Computed values

With HSE, we obtain for Mg4Ti2SiGeN8 [Pm] an average nearest-neighbor distance around Si (CN = 4) of 1.764 Å and an average nearest-neighbor distance around Ge (CN = 4) of 1.862 Å.